## ThRhGe3 (I4mm)
r2SCAN results
magnetic moment per atom: 0.00 μ_B/atom

## RhI2Cl (Cmc2_1)
r2SCAN+rVV10 results
magnetic moment per atom: 0.00 μ_B/atom